DFT results

Calculations on an ordered monolayer of the alcohol C18H38O (R-OH → RO* + H*, R = octadecyl, H* on a surface anion) on pristine α-Al₂O₃(0001) (grafting density 2.56 molecules/nm², 1 per simulation cell) with r2SCAN+rVV10 on rev-vdW-DF2 geometries (remark: this kind of calculation missed its lab check; such changes were mostly too negative) yield a change in work function after coating, taken as the vacuum-level step with band bending neglected of 0.38 eV.